compound, symmetry, system, functional, cell volume per atom [Å^3/atom]
Ga2PAs, F-43m, -, PET-OMAD-S (machine-learned potential), 21.4
sodium niobium sulfide (NaNbS₃), #161, -, DFT (PBE), 22.1
hafnium zirconium oxide (HfZr₃O₈), #166, -, PET-OMat-S (machine-learned potential), 11.1
niobium phosphide (NbP), #109, under biaxial strain of +2.25% in the (001) plane, PET-OMat-S (machine-learned potential), 16.6